Calculated properties

Sc3S4 (No. 65) by hybrid DFT (HSE06) → density of electronic states g(E) within roughly 0.4 eV on either side of the Fermi level 0.221 states/eV per atom
Sc4InS2 (Cmcm), neutral Sc vacancy (10-fold site), 28-atom cell by HISS → density of electronic states g(E) within roughly 0.4 eV on either side of the Fermi level 0.483 states/eV per atom